Simulation summary

- WS₃ [Pm3̄m]: DFT (PBE) K0 96 GPa
- LiCaZn₂ [F4̄3m]: MACE-MPA-0 (machine-learned potential) K0 38 GPa
- Bi₃SbSe₆ [R3m]: DFT-LDA K0 47 GPa
- K₂AgInCl₆ [Fm3̄m]: PET-OMAD-S (machine-learned potential) K0 32 GPa
- L12 ScPt₃: SevenNet-0 (machine-learned potential) K0 175 GPa
- TiO2 [P3221]: DFT (PBE) K0 73 GPa; vs lab value: TiO2 (rutile, P42/mnm): bulk modulus = 211.5 GPa (adiabatic)
- Ag₃Mg₅ [Amm2]: PET-OMat-S (machine-learned potential) K0 51 GPa
- CsCl-type NiAl: r2SCAN meta-GGA K0 176 GPa; vs lab value: bulk modulus = 166 GPa
- Sc2InGaO6 [R3]: MACE-MPA-0 (machine-learned potential) K0 167 GPa
- LaSnPd₂ [P4/mmm]: DFT (PBE) K0 85 GPa
- Hg3S2Se [I-4m2], on the lattice of Cd3S2Se: DFT-LDA K0 68 GPa
- InAg₃O₂ [R3̄m]: DFT (PBE) K0 42 GPa